First-principles data

crystal & space group & functional & volume [Å³ per atom] \\
\hline
CuTaWO$_{7}$ & No. 15 & r2SCAN+rVV10 & 12 \\